{"compound": "Fe5Pd(0 3 1) slab", "space_group": "Cmmm, no. 65", "method": "r²SCAN", "surface energy γ [J/m2]": 2.23}
{"compound": "La36O72SbW5", "space_group": "P-1, no. 2", "method": "PBEsol", "theoretical density [g/cm³]": 6.69, "energy above the convex hull of competing phases [meV atom⁻¹]": 6, "N(E_F) [per eV per atom]": 0.23}
{"compound": "AsBi2S2", "space_group": "C2/m, no. 12", "method": "r2SCAN+D4", "net spin moment [μB per atom]": 0.00}
{"compound": "BiCaPd(1 0 1) slab", "space_group": "Pnma, no. 62", "method": "RPBE", "energy of hydrogen adsorption with the revised Perdew–Burke–Ernzerhof (RPBE) functional [eV]": -0.08}
{"compound": "InO4Sb", "space_group": "Cmmm, no. 65", "method": "HSE06+D3", "formation energy [eV atom⁻¹]": -1.59}
{"compound": "Fe5Ge", "space_group": "P-3m1, no. 164", "system": "oxygen at an interstitial site", "method": "r²SCAN", "remark": "with a doubt in its output", "E_b of one added O atom [eV]": 0.77}
{"compound": "NbSiTe6", "space_group": "C2/m, no. 12", "method": "r2SCAN+rVV10", "net spin moment [μB per atom]": 0.00}
{"compound": "OTi3Zn2", "space_group": "P4_132, no. 213", "method": "r²SCAN", "G-modulus [GPa]": 102, "modulus of elasticity in tension [GPa]": 249}